Simulation summary

CaLa2Ni6Pt3 (space group R-3m, no. 166) | DFT-r2SCAN | ρλ product along the least favorable axis: 27.4 ×10⁻¹⁶ Ω m² | degree of spin polarization of the current: -7 %
EuRh3B2 (space group P6/mmm, no. 191) | DFT-r2SCAN | ρλ product along the least favorable axis: 30.5 ×10⁻¹⁶ Ω m² | degree of spin polarization of the current: -34 %
Sm2PdGa12 (space group P4/nbm) | DFT-r2SCAN | ρλ product along the least favorable axis: 50.0 ×10⁻¹⁶ Ω m²
La6GaTe5 (space group C2/m, no. 12) | r2SCAN+rVV10 | ρλ product along the least favorable axis: 26.1 ×10⁻¹⁶ Ω m²
SrAgZn (space group C2/m, no. 12) | DFT-r2SCAN | ρλ product along the least favorable axis: 25.8 ×10⁻¹⁶ Ω m²
Y2Pt6Ge (space group P-3m1, no. 164) | DFT-r2SCAN | ρλ product along the least favorable axis: 23.5 ×10⁻¹⁶ Ω m²
CaPtGe (space group P21/c) | DFT-r2SCAN | ρλ product along the least favorable axis: 59.2 ×10⁻¹⁶ Ω m²
MnCoAl5 (space group P4/mmm) | DFT-r2SCAN | ρλ product along the least favorable axis: 16.1 ×10⁻¹⁶ Ω m² | degree of spin polarization of the current: 32 %
Y3Pd2Ge3 (space group Cmcm, no. 63) | DFT-r2SCAN | ρλ product along the least favorable axis: 73.1 ×10⁻¹⁶ Ω m²
Zn5Ga (space group Amm2) | DFT-r2SCAN | ρλ product along the least favorable axis: 12.5 ×10⁻¹⁶ Ω m²
TaAgAu (space group P4/nmm, no. 129) | DFT-r2SCAN | ρλ product along the least favorable axis: 27.4 ×10⁻¹⁶ Ω m²
Ba2AgZnN (space group P21/m, no. 11) | r2SCAN+rVV10 | ρλ product along the least favorable axis: 61.2 ×10⁻¹⁶ Ω m² | degree of spin polarization of the current: 0.0 %
NbIr2Pt (space group P4/mmm, no. 123) | DFT-r2SCAN | ρλ product along the least favorable axis: 11.3 ×10⁻¹⁶ Ω m²
Cu2NiTi3S8 (space group R-3m) | DFT-r2SCAN | ρλ product along the least favorable axis: 251 ×10⁻¹⁶ Ω m²
Li2CaAl2Ge2 (space group R-3m, no. 166) | DFT-r2SCAN | ρλ product along the least favorable axis: 97.7 ×10⁻¹⁶ Ω m²
VPdPt14 (space group P4/mmm, no. 123) | DFT-r2SCAN | ρλ product along the least favorable axis: 7.90 ×10⁻¹⁶ Ω m² | degree of spin polarization of the current: -12 %
TiV4Mo3 (space group P4/mmm, no. 123) | DFT-r2SCAN | ρλ product along the least favorable axis: 6.72 ×10⁻¹⁶ Ω m² | degree of spin polarization of the current: 10 %
Ce4SnSe3 (space group I4/mmm, no. 139) | r2SCAN+rVV10 | ρλ product along the least favorable axis: 53.4 ×10⁻¹⁶ Ω m²
NdScSb (space group I4/mmm) | r2SCAN+rVV10 | ρλ product along the least favorable axis: 75.4 ×10⁻¹⁶ Ω m²
SrMgAu2Si (space group I-4m2, no. 119) | DFT-r2SCAN | ρλ product along the least favorable axis: 20.0 ×10⁻¹⁶ Ω m²
Y2Cu3AuGa4 (space group P-4m2, no. 115) | DFT-r2SCAN | ρλ product along the least favorable axis: 13.3 ×10⁻¹⁶ Ω m²
MgPdGa (space group Pnma) | DFT-r2SCAN | ρλ product along the least favorable axis: 23.4 ×10⁻¹⁶ Ω m²
Fe3Ir (space group P2/m, no. 10) | DFT-r2SCAN | ρλ product along the least favorable axis: 13.9 ×10⁻¹⁶ Ω m² | degree of spin polarization of the current: 48 %
Ni3Pd2AuSe8 (space group R3m, no. 160) | DFT-r2SCAN | ρλ product along the least favorable axis: 25.7 ×10⁻¹⁶ Ω m² | degree of spin polarization of the current: 33 %
BaIr3Si2 (space group P6/mmm) | DFT-r2SCAN | ρλ product along the least favorable axis: 35.1 ×10⁻¹⁶ Ω m²
Ni12GeSb3 (space group P4/mmm, no. 123) | DFT-r2SCAN | ρλ product along the least favorable axis: 18.7 ×10⁻¹⁶ Ω m²
MnRhSn4 (space group I422, no. 97) | DFT-r2SCAN | ρλ product along the least favorable axis: 35.4 ×10⁻¹⁶ Ω m²
Zr4NbTe4 (space group I4/m) | DFT-r2SCAN | ρλ product along the least favorable axis: 43.6 ×10⁻¹⁶ Ω m²
SrPd4SnP2 (space group P4/mmm) | DFT-r2SCAN | ρλ product along the least favorable axis: 19.9 ×10⁻¹⁶ Ω m²
Ba2IrO6 (space group P63mc, no. 186) | DFT-r2SCAN | ρλ product along the least favorable axis: 163 ×10⁻¹⁶ Ω m² | degree of spin polarization of the current: 96 %
Sr2Ni5Ge4 (space group C2/m, no. 12) | DFT-r2SCAN | ρλ product along the least favorable axis: 45.7 ×10⁻¹⁶ Ω m²
CaIn2SnTe4 (space group P2/m, no. 10) | r2SCAN+rVV10 | ρλ product along the least favorable axis: 43.7 ×10⁻¹⁶ Ω m²